First-principles data

Ga2AsSb (space group P3m1)
functional: r2SCAN
mean density of states in a window of roughly ±0.4 eV centred on EF: 0.031 states/eV per atom

CaF2-type NiSi2, bismuth atom occupying a silicon lattice site, dopant: Bi, 25%
functional: LAK
mean density of states in a window of roughly ±0.4 eV centred on EF: 0.410 states/eV per atom

epsilon-HfH2 (space group I4/mmm), neutral H vacancy, 24-atom cell
functional: PBEsol
mean density of states in a window of roughly ±0.4 eV centred on EF: 0.204 states/eV per atom

VWCo2Si2 (space group No. 26), nickel atom occupying a cobalt lattice site (12-fold site), dopant: Ni, 25%
functional: LDA
mean density of states in a window of roughly ±0.4 eV centred on EF: 0.734 states/eV per atom

bcc Fe (space group No. 229)
functional: PBEsol
mean density of states in a window of roughly ±0.4 eV centred on EF: 0.926 states/eV per atom
spin polarisation of the electronic states near the Fermi level: 35.50 %
maximum local spin moment: 2.126 Bohr magnetons
observed: ordered moment 2.22 μB (bcc, for Fe, polarised neutron diffraction)

BiRuO3 (space group No. 161)
functional: PBEsol
remark: doubtful
mean density of states in a window of roughly ±0.4 eV centred on EF: 0.588 states/eV per atom

NbWS4 (space group No. 187), neutral niobium-on-tungsten antisite defect, 24-atom host supercell
functional: vdW-DF-cx
remark: doubtful
mean density of states in a window of roughly ±0.4 eV centred on EF: 0.478 states/eV per atom

MoSi4C5 (space group No. 160), nitrogen atom occupying a carbon lattice site (site 1 of 5), dopant: N, 6.67%
functional: GFN1-xTB (tight binding)
remark: doubtful: the average over energy may be far from the value at the Fermi level itself, and can even change the other way
mean density of states in a window of roughly ±0.4 eV centred on EF: 0.311 states/eV per atom

TaMoN2 (space group P3m1)
functional: PBEsol
mean density of states in a window of roughly ±0.4 eV centred on EF: 0.330 states/eV per atom

Hf3ZrTe3S2Se3 (space group No. 8)
functional: PBE
remark: doubtful
mean density of states in a window of roughly ±0.4 eV centred on EF: 0.153 states/eV per atom

W2Mo2SeTe7 (space group No. 6), antimony atom occupying a tellurium lattice site (site 5 of 7), site fraction 1/14
functional: optB88-vdW
mean density of states in a window of roughly ±0.4 eV centred on EF: 0.332 states/eV per atom

TaMoN (space group P4/nmm)
functional: RPBE
mean density of states in a window of roughly ±0.4 eV centred on EF: 0.279 states/eV per atom

Pt3Zn3Al2 (space group No. 6), silicon atom occupying an aluminum lattice site (12-fold site), site fraction 1/8
functional: LDA
mean density of states in a window of roughly ±0.4 eV centred on EF: 0.284 states/eV per atom

1T-TiS2
functional: r2SCAN+rVV10
remark: doubtful
mean density of states in a window of roughly ±0.4 eV centred on EF: 0.131 states/eV per atom

Si4GeC3 (space group P-43m), N substituting for C, 16.7% N
functional: r2SCAN
mean density of states in a window of roughly ±0.4 eV centred on EF: 0.066 states/eV per atom

FePtPd2Ni4 (space group No. 99), aluminum atom occupying a platinum lattice site, site fraction 1/4
functional: PBEsol
mean density of states in a window of roughly ±0.4 eV centred on EF: 1.107 states/eV per atom
spin polarisation of the electronic states near the Fermi level: -41.41 %
net spin magnetic moment per cell: 23.64 Bohr magnetons
maximum local spin moment: 2.961 Bohr magnetons

CdCu3S4 (space group No. 156), neutral missing copper atom (site 2 of 3), 32-atom host supercell
functional: LDA
mean density of states in a window of roughly ±0.4 eV centred on EF: 0.667 states/eV per atom

GeP3 (space group No. 166), neutral missing germanium atom, 32-atom host supercell
functional: r2SCAN
mean density of states in a window of roughly ±0.4 eV centred on EF: 0.191 states/eV per atom

Ti2GeSi3 (space group No. 5), arsenic atom occupying a silicon lattice site (next to 5 Si and 5 Ti), dopant: As, 8.33%
functional: PBE
mean density of states in a window of roughly ±0.4 eV centred on EF: 0.341 states/eV per atom

TaMoC2 (space group No. 187), niobium atom occupying a tantalum lattice site, dopant: Nb, 25%
functional: PBEsol
mean density of states in a window of roughly ±0.4 eV centred on EF: 0.491 states/eV per atom

In3Ga2Sb5 (space group No. 160), cadmium atom occupying an indium lattice site (site 3 of 3), dopant: Cd, 11.1%
functional: PBE
remark: doubtful
mean density of states in a window of roughly ±0.4 eV centred on EF: 0.133 states/eV per atom

TaNbCoAl (space group No. 216), tungsten atom occupying a niobium lattice site, site fraction 1/8
functional: LAK
mean density of states in a window of roughly ±0.4 eV centred on EF: 0.633 states/eV per atom
spin polarisation of the electronic states near the Fermi level: -25.32 %
net spin magnetic moment per cell: 23.32 Bohr magnetons
maximum local spin moment: 1.581 Bohr magnetons

Zr3TaC4 (space group R-3m), neutral H interstitial, 32-atom cell
functional: PBEsol
mean density of states in a window of roughly ±0.4 eV centred on EF: 0.235 states/eV per atom

ZrPtSe3Te (space group No. 156), neutral interstitial zirconium, 24-atom host supercell
functional: PBE+D3(BJ)
mean density of states in a window of roughly ±0.4 eV centred on EF: 0.444 states/eV per atom

SnReS3Se (space group No. 156), tantalum atom occupying a tin lattice site, site fraction 1/4
functional: PBE+D3(BJ)
mean density of states in a window of roughly ±0.4 eV centred on EF: 0.466 states/eV per atom

TiNbAl6 (space group No. 12), gallium atom occupying an aluminum lattice site (next to 8 Al, 1 Nb and 3 Ti), site fraction 1/18
functional: r2SCAN+D3(BJ)
mean density of states in a window of roughly ±0.4 eV centred on EF: 0.296 states/eV per atom

Hf5ZrN6 (space group C2/m), Se substituting for N (next to 5 Hf and 1 Zr), 16.7% Se
functional: revPBE
mean density of states in a window of roughly ±0.4 eV centred on EF: 0.333 states/eV per atom

TiZrCN (space group P4mm), V substituting for Zr (next to 5 C and 1 N), 12.5% V
functional: r2SCAN
mean density of states in a window of roughly ±0.4 eV centred on EF: 0.284 states/eV per atom

HfTiN2 (space group No. 123), neutral missing titanium atom, 32-atom host supercell
functional: r2SCAN
mean density of states in a window of roughly ±0.4 eV centred on EF: 0.368 states/eV per atom

TiCoPt2Al2 (space group No. 38)
functional: PBE
mean density of states in a window of roughly ±0.4 eV centred on EF: 0.674 states/eV per atom
spin polarisation of the electronic states near the Fermi level: 1.70 %
maximum local spin moment: 0.155 Bohr magnetons

CoNi2Al3 (space group P-3m1), Zn substituting for Co, 1 in 6
functional: PBEsol
mean density of states in a window of roughly ±0.4 eV centred on EF: 0.515 states/eV per atom

Ga3Al3N5P (space group No. 156), neutral interstitial aluminum, 36-atom host supercell
functional: SCAN
mean density of states in a window of roughly ±0.4 eV centred on EF: 0.084 states/eV per atom